Calculations on a Pd8As2P(100) slab [C2/m, monoclinic] (slab thickness = 6.7 Å) with GGA-PBEsol yield a WF of 4.81 eV.